{"formula": "antipolar o-ZrO2 (Pbca) with 6.25% Er cation substitution compensated by 1.56% vacancies on the O sublattice", "case": "clamped to the polar phase's (001) plane at 0% biaxial strain, in its own lowest orientation, one quasi-random Zr30Er2O63 cell", "xc": "r2SCAN+rVV10", "average QTAIM atomic charge of Er [e]": 2.20, "average QTAIM atomic charge of Zr [e]": 2.69, "average QTAIM atomic charge of O [e]": -1.35}